Computed values

HSE06-D3//r2SCAN+rVV10 gives benzaldehyde adsorbed on β-Si3N4(0001) with 6.0 F and 6.0 NH per nm² (coverage 0.67 per nm², intact) (remark: not checked against measurements) an E<sub>slab</sub>+ads − E<sub>slab</sub> − E<sub>ads</sub>,free of -0.61 eV. ωB97M-V//r2SCAN+rVV10 predicts that ZrCl<sub>4</sub>-adsorbed hydroxylated m-HfO<sub>2</sub> (001) surface, 7.6 bridging OH groups/nm² (coverage 0.95 per nm², intact) (remark: not checked against measurements) has an E<sub>slab</sub>+ads − E<sub>slab</sub> − E<sub>ads</sub>,free of -3.11 eV. RPBE-D3//r2SCAN+rVV10 gives AlMe2Cl adsorbed on dried amorphous SiO2, with strained, exposed Si and 1.4 free OH per nm² (coverage 0.69 per nm², intact) (remark: the same calculation in r2SCAN+rVV10 missed its lab check; one small patch, and a learned potential made the glass; counts from the monomer, though the vapour can be largely dimers; the surface is metastable, as it has a lower form; at best metastable, as a reacted form is lower in r2SCAN+rVV10) an E<sub>slab</sub>+ads − E<sub>slab</sub> − E<sub>ads</sub>,free of -1.48 eV. ωB97M-V//r2SCAN+rVV10 gives adsorbed HfCl<sub>4</sub> on rutile SnO<sub>2</sub>(110) after fluorination to 4.7 terminal plus 4.7 bridging F per nm² (coverage 0.78 per nm², intact) (remark: not checked against measurements; partly dissociated, with a bond stretched by over 18%; depends on the slab's thickness; a bond of the surface opens) an E<sub>slab</sub>+ads − E<sub>slab</sub> − E<sub>ads</sub>,free of -1.50 eV. RPBE-D3//r2SCAN+rVV10 gives (2,4-dimethylpentadienyl)(ethylcyclopentadienyl)ruthenium adsorbed on bare monoclinic WO3(001) (coverage 0.92 per nm², intact) (remark: not checked against measurements; its spin isn't that in which it was relaxed; the gap nearly closes, so it's sensitive to the cell and method) an E<sub>slab</sub>+ads − E<sub>slab</sub> − E<sub>ads</sub>,free of -1.55 eV. r2SCAN+rVV10 gives SiMeCl3 adsorbed on amorphous Al2O3 with 7.2 OH per nm² (coverage 0.90 per nm², intact) (remark: not checked against measurements; one small patch, and a learned potential made the glass; the surface is metastable, as it has a lower form; at best metastable, as a reacted form is lower in r2SCAN+rVV10; a bond of the surface opens) an E<sub>slab</sub>+ads − E<sub>slab</sub> − E<sub>ads</sub>,free of -0.84 eV. rev-vdW-DF2 predicts that SiF3CH3 adsorbed on Ni-terminated δ-Ni2Si(100) (axes b < a < c) (remark: this method missed its lab check) has a chemisorption or physisorption energy (negative if bound) of -0.42 eV and a ΔE<sub>form</sub> (ref. CH<sub>4</sub>(g), SiH<sub>4</sub>(g), HF(g), H<sub>2</sub>(g)) of -4.29 eV. r2SCAN+rVV10//rev-vdW-DF2 gives PH<sub>3</sub> adsorbed on the (111) facet of CoSi<sub>2</sub> with Si as the terminating layer (remark: the same calculation in rev-vdW-DF2 missed its lab check) a chemisorption or physisorption energy (negative if bound) of -1.57 eV. rev-vdW-DF2 gives EtI adsorbed on bare Cu(111) (coverage 1.14 per nm², intact) (remark: the same calculation in r2SCAN+rVV10 missed its lab check) an E<sub>slab</sub>+ads − E<sub>slab</sub> − E<sub>ads</sub>,free of -0.68 eV. HSE06-D3//r2SCAN+rVV10 predicts that HCl adsorbed on hydroxylated monoclinic ZrO2(-111), with 2.3 terminal OH, 2.3 bridging OH and 2.3 H2O per nm² (coverage 0.75 per nm², intact) (remark: not checked against measurements; at best metastable, as a reacted form is lower in r2SCAN+rVV10) has an E<sub>slab</sub>+ads − E<sub>slab</sub> − E<sub>ads</sub>,free of -0.46 eV. rev-vdW-DF2 predicts that SiMe3(OMe) adsorbed on bare Ru(0001) (coverage 0.99 per nm², intact) (remark: the same calculation in r2SCAN+rVV10 missed its lab check) has an E<sub>slab</sub>+ads − E<sub>slab</sub> − E<sub>ads</sub>,free of -0.77 eV. RPBE-D3//r2SCAN+rVV10 predicts that GaEt3 adsorbed on bare Ge(100), with buckled dimers (p(2×2)) (coverage 0.78 per nm², intact) (remark: the same calculation in r2SCAN+rVV10 missed its lab check; at best metastable, as a reacted form is lower in r2SCAN+rVV10) has an E<sub>slab</sub>+ads − E<sub>slab</sub> − E<sub>ads</sub>,free of -0.91 eV. vdW-DF2 predicts that BuOH adsorbed on bare Mo(110) (coverage 0.89 per nm², intact) (remark: the same calculation in r2SCAN+rVV10 missed its lab check) has an E<sub>slab</sub>+ads − E<sub>slab</sub> − E<sub>ads</sub>,free of -0.86 eV. ωB97M-V//r2SCAN+rVV10 predicts that BMe3 adsorbed on Si(100)-(2×1), with one Cl on each dimer atom (coverage 0.85 per nm², intact) (remark: not checked against measurements) has an E<sub>slab</sub>+ads − E<sub>slab</sub> − E<sub>ads</sub>,free of -0.31 eV. vdW-DF2 predicts that EtNH2 adsorbed on bare NiSi(010), in the setting Pnma, whose b is the shortest axis (coverage 0.89 per nm², intact) (remark: not checked against measurements; the thin slab distorts; the surface is metastable, as it has a lower form) has an E<sub>slab</sub>+ads − E<sub>slab</sub> − E<sub>ads</sub>,free of -1.04 eV. rev-vdW-DF2 predicts that Rh(211) with adsorbed CFCOH (remark: this method missed its lab check) has a chemisorption or physisorption energy (negative if bound) of -4.71 eV and a ΔE<sub>form</sub> (ref. H<sub>2</sub>O(g), CH<sub>4</sub>(g), HF(g), H<sub>2</sub>(g)) of 2.43 eV.